Compound & Space group & Case & Functional & Remark & Formation energy from the elements [eV atom⁻¹] \\
\hline
PbCl2 & - & sheet & DFT (PBE) & - & -1.20 \\
TaMoO$_4$ & #14 & - & vdW-DF-cx & doubtful: it includes the strain energy of another functional's geometry & -2.41 \\
Ir$_4$SiGe$_3$ & #6 & - & rSCAN & doubtful: it includes the strain energy of another functional's geometry & -0.43 \\
CoNi3Si8 & Pm-3m & - & DFT (PBEsol) & - & -0.52 \\